At the rev-vdW-DF2//r2SCAN+rVV10 level, the etch step COF2(g) → COF (on 2 Si) + F (on 1 Si) (COF2 breaking its C-F bond) on clean Si(100) surface in the p(2×2) buckled-dimer reconstruction (cell area 1.18 nm²) (remark: not checked against measurements; the path starts from an adduct; the saddle covers only a later part of the step; the saddle covers only part of the step) shows a reverse barrier of 1.81 eV.
At the RPBE//r2SCAN+rVV10 level, the reaction O-H* + BCl3 + pyridine → O-BCl2* + pyridine·HCl (first ligand exchange) on (101) surface of α-cristobalite SiO2 with 4.9 Q³ silanols per nm² (simulation cell of area 1.63 nm²) (remark: r2SCAN+rVV10 missed its lab check on barriers; a higher saddle may lie on the way; the saddle covers only a later part of the step; the saddle covers only part of the step) shows a reverse barrier (from the adsorbed products) of 0.08 eV.
According to RPBE//r2SCAN+rVV10, the etch step *Al + *OH + HF(g) + NH3(g) → *Al-F + H2O(g) + NH3(g) (HF turning OH into H2O, with NH3 as the proton's relay) on hydroxylated α-Al2O3(0001), with 15.3 bridging OH per nm² (1.37 nm² cell) (remark: not checked against measurements; a lower path may exist; a surface atom is also pulled from its site) has a reverse barrier (from the adsorbed products) of 0.76 eV.